Simulation summary

We ran r²SCAN+D3(BJ) on Sc$_2$GeS$_4$ in R$\bar{3}$m (fixed Sc$_2$GeSe$_4$ cell) and found that its avg. NN distance r$_{NN}$ is 2.466 Å and its mean S-site bond distance (CN = 3) is 2.471 Å.
When MgRhZn in P$\bar{6}$2m is calculated with r2SCAN, the theoretical band gap E$_g$ is 0.00 eV.
When BaCaCdAs$_2$ in Cmc2$_1$ is calculated with HSE06, the theoretical band gap E$_g$ is 1.37 eV.
We ran r2SCAN on Be$_2$Hg$_5$Te$_7$ in R3m and found that its calculated density is 7.144 g/cm³, its avg. NN distance r$_{NN}$ is 2.681 Å, its lattice parameter a is 4.458 Å, its c-axis length is 77.56 Å and its mean Be-site bond distance (CN = 4) is 2.605 Å.
When Sc4Al3InO12 in P-1 is calculated with SevenNet-0+D3(BJ) (machine-learned potential), the elastic-constant Debye temperature T$_D$ is 682.7 K.
When MgAl2HfO6 in R3 (on the lattice of MgGa2HfO6) is calculated with MACE-MPA-0 (machine-learned potential) (remark: without LO-TO splitting), the highest phonon wavenumber at q = 0 (without LO–TO splitting) is 637 1/cm.
We ran LDA on LaTi$_2$Ir$_3$ in P4/mmm (remark: doubtful) and found that its density of states N(E) averaged over approximately E$_F$ ± 0.2 eV is 0.410 states/eV per atom.
When Sr$_2$ZnSbBi in Pmmn is calculated with r2SCAN, the mean atomic volume is 33.1 Å³ per atom.